DFT results

Calculations on Sr4Zn2Sb3P (Cm) with HSE06 yield a formation energy referenced to the Ibam phases of Sr2ZnSb2 and Sr2ZnP2 of 19.95 meV per atom.